Calculated properties

With DFT-r2SCAN, we obtain for the Sr–Sr complex (Sr_Zr–Sr_Zr) in monoclinic ZrO2 (space group P21/c) (remark: the host may rearrange around Sr_Zr–Sr_Zr(-2)) a metastable (-/2-) thermodynamic transition level above the valence band edge of 0.48 eV and a metastable (2-/3-) thermodynamic transition level above the valence band edge of 1.64 eV. Calculations on N on O's site next to interstitial Li in monoclinic HfO2 (space group P21/c) with PBE0 (remark: some electrons of N_O–Li_i(-2) may be the host's own) yield a metastable (-/2-) thermodynamic transition level above the valence band edge of 6.01 eV.